* NbTa(010) (No. 65), 4.6-Å-thick slab: optB88-vdW work function 4.90 eV
* BaZrTe6 (Amm2), sheet, 2 layers: DFT (r2SCAN) (remark: doubtful) work function 4.48 eV
* cobalt monoboride(001) (No. 62), 7.8-Å-thick slab: DFT (r2SCAN) work function 5.20 eV
* W2Ag (P-3m1), (11-20) surface, 6.9 Å film: DFT (PBE) work function 4.84 eV
* Fe2SSe (No. 99), isolated sheet, 2L: DFT-LDA (remark: doubtful) work function 4.55 eV
* MnNaP(100) (No. 129), 7.4-Å-thick slab: DFT (PBE) work function 3.31 eV
* Ge4H, isolated sheet, bromine replacing the outermost hydrogen: optB88-vdW work function 5.62 eV
* AuInSn(11-20) (No. 166), 4.7-Å-thick slab: DFT (PBEsol) work function 4.23 eV